Calculations on the gas-phase reaction GaF3(NHMe2) → GaF3 + HNMe2 with PBE0-D3(BJ) (remark: this method missed its lab check) yield a bond dissociation energy at 298 K (as an enthalpy) of 172.7 kJ/mol and a reaction entropy ΔSr (298 K, 1 bar) of 156 J/(mol K).